crystal & symmetry & system & method & remark & log10 of the vacancies per host atom needed to trap half of the C (100 °C) & log10 of the vacancies per host atom needed to trap half of the C (400 °C) & log10 of the vacancies per host atom needed to trap half of the C (800 °C) \\
\hline
Ag & Fm-3m, No. 225 & C at a vacancy trap site & RPBE on rescaled r²SCAN geometries & not checked against measurements; a site further from the vacancy may bind it more & -1.7 & -1.4 & -1.2 \\
TiRu & Pm-3m, No. 221 & carbon trapped by the titanium vacancy & RPBE on rescaled r²SCAN geometries & not checked against measurements & -3.4 & -2.3 & -1.9 \\
HfB2 & P6/mmm, No. 191 & carbon trapped by the boron vacancy & r²SCAN & not checked against measurements & -83.1 & -46.2 & -29.1 \\
Pd2Si & P-62m, No. 189 & carbon trapped by the silicon vacancy, the lowest of the inequivalent Si sites & RPBE on rescaled r²SCAN geometries & not checked against measurements & -6.6 & -4.3 & -3.2 \\